Calculated properties

| crystal | space group | case | experiment | functional | result |
|---|---|---|---|---|---|
| ordered RbTe₀.₇₅Se₀.₂₅ | Pm | +1.5% isotropic strain within the (001) plane | - | PET-OMAD-S+D3(BJ) (machine-learned potential) | strain energy per atom 1.776 meV/atom; direction-averaged in-plane stress σip (positive for tension) 0.550 GPa |
| triiron boride (Fe₃B) | I-42m | -1.5% isotropic strain within the (001) plane | unstrained Fe3B (tetragonal, I-4): density 7.3 g/cm³ | DFT (PBEsol) | lattice parameter a 8.303 angstrom; c-axis lattice parameter 4.187 angstrom; density 8.208 g/cc; ⟨dNN⟩ 2.088 angstrom; shortest B–X distance (X in the first shell) 2.072 angstrom; longest B–neighbour distance in the first coordination sphere 2.162 angstrom |